Simulation summary

TlScS2O8 (P-3m1); HSE06; calculated smallest valence-to-conduction band separation at the same k-point: 6.20 eV
Ba2CaBr6 (P-62m); r²SCAN+rVV10; net spin moment: 0.00 Bohr magnetons per atom
InCN2F (Pmmm); HSE06; mean atomic volume: 15.1 Å³/atom
Rb3CO3F (R3m); r²SCAN+rVV10; calculated density: 3.80 g cm⁻³; cohesive energy E_c: 4.59 eV per atom
ScYK2O4 (P2/m); r²SCAN; mean atomic volume: 14.8 Å³/atom
demicheleite-(Br) (BiSBr) (Pnma); derived from perturbation theory for the dielectric response (r²SCAN); refractive index for light polarised along the slowest principal axis: 2.99; average Bi BEC: 4.24 e
HgCuRa2 (R3m); r²SCAN; E_form: -0.20 eV per atom
GaAgGeSe4 (I-4); r²SCAN; mean atomic volume: 25.5 Å³/atom